DD-RSH-CAM gives Mo at the Pb position in clausthalite (lead selenide) (remark: this charge state isn't settled) a dNN(Mo–Se) at q = +1 of 2.65 Å and a Δr(Mo) from the lattice site, q = +1 of 0.01 Å.